formula & symmetry & case & experiment & functional & remark & result \\
\hline
YInGa2Al4O12 & R3 & - & - & AM05 & - & theoretical band-gap energy 2.71 eV \\
Ta$_3$Fe & Fm$\bar{3}$m & - & - & DFT-PBEsol & - & density of electronic states g(E) within roughly 0.4 eV on either side of the Fermi level 0.812 states/eV per atom; polycrystalline shear modulus in the Voigt-Reuss-Hill approximation 76.23 GPa; Hill Young's modulus E$_H$ 205.5 GPa; isotropic Poisson ratio (VRH) 0.348; longitudinal acoustic velocity (polycrystalline average) 4.532 km/s; polycrystalline transverse sound velocity 2.187 km/s \\
RuO2 & P42/mnm & (001) surface, 4.6 Å film & RuO2 (P42/mnm): work function = 4.95 eV (uniformly oxidised above 600 C) & vdW-DF-C09 & - & WF 4.40 eV \\
CdCl2 & R-3m & sheet, 2 layers & - & r2SCAN+D3(BJ) & - & cleavage energy 0.20 J/m2 \\
HfSn2GeO8 & Cmm2 & Bi substituting for Sn (site 1 of 2), 1 in 4 & - & DFT-HSE06 & - & theoretical widest gap in the density of states around E$_F$ 1.638 eV; theoretical highest occupied to lowest unoccupied eigenvalue gap 0.000 eV \\
zirconium titanate & - & (001) film, approximately 8 Å in thickness, {001}-oriented with respect to the parent tetragonal axes & - & DFT-HSE06 & - & ionization energy 7.20 eV \\
Nb$_2$WVO$_8$ & P2/m & - & - & DFT (LDA) & - & E$_f$ -2.68 eV/atom \\
carbon & - & Li$_\text{C}$ center in a sheet, doped with 2.08% lithium & - & DFT-HSE06 & doubtful: the k-mesh, or the interpolation on it, may be too coarse & theoretical widest gap in the density of states around E$_F$ 0.860 eV; theoretical highest occupied to lowest unoccupied eigenvalue gap 0.860 eV; total spin magnetic moment of the cell 1 μ_B; maximum atom-resolved spin moment 0.253 μ_B \\